First-principles data

ωB97M-V without VV10//ωB97X-D3(BJ) run on gaseous C4H2, name: butadiyne finished: μ = 0.00 D, mean static electronic polarizability ⟨α⟩ = 7.24 Å^3
ωB97M-V without VV10//ωB97X-D3(BJ) run on gaseous SF5, name: sulfur pentafluoride finished: μ = 0.31 D
PBE0-D3(BJ) run on gaseous NbCl4(NHMe) finished: electric dipole moment = 3.27 D, HOMO eigenvalue = -8.26 eV, computed E_LUMO − E_HOMO = 4.42 eV, ZPE = 155.6 kJ/mol, standard-state entropy at 298 K = 449 J/(mol K), harmonic vibrational frequency of the most intense IR band = 395 1/cm
ωB97M-V without VV10//ωB97X-D3(BJ) run on gaseous SnCl3(OPh), name: trichloro(phenoxo)tin finished: μ = 1.16 D
scalar-relativistic r2SCAN run on an isolated pair of neutral H and Sr atoms, lowest electronic state found, positive if the Sr end is positive finished: dipole moment at R = 0.6 Å = 1.04 D, dipole moment at R = 0.7 Å = 1.35 D, dipole moment at R = 0.8 Å = 1.42 D, dipole moment at R = 0.9 Å = 0.67 D, dipole moment at R = 1 Å = 0.96 D, dipole moment at R = 1.1 Å = 1.10 D
ωB97M-V without VV10//ωB97X-D3(BJ) run on gaseous Te(OH)2, name: dihydroxotellurium finished: μ = 0.69 D
ωB97X-D3(BJ) run on gaseous Mo((CH3)3CNH)F5 finished: dipole moment μ = 5.87 D
ωB97X-D3(BJ) run on gaseous Nb(CH3)Br4 finished: dipole moment μ = 1.15 D
ωB97M-V without VV10//ωB97X-D3(BJ) run on gaseous ZrCl2(OtBu), name: (tert-butoxo)dichlorozirconium finished: μ = 3.84 D
ωB97M-V without VV10//ωB97X-D3(BJ) run on gaseous TeBr, name: tellurium monobromide finished: μ = 1.10 D
ωB97M-V without VV10//ωB97X-D3(BJ) run on gaseous Si(NCO), name: (isocyanato)silicon finished: μ = 1.33 D
ωB97X-D3(BJ) run on gaseous Sc(SiH3)Br2 finished: dipole moment μ = 0.56 D